First-principles data

DFT-r2SCAN predicts that intermetallic Ag<sub>6</sub>CdAl [No. 123] has a ρ of 9.438 g cm⁻³, an average nearest-neighbour interatomic distance of 2.865 Å, a lattice parameter a of 4.113 Å, a length of lattice vector c of 8.182 Å and an avg. NN distance at the Al site (12 neighbors) of 2.870 Å.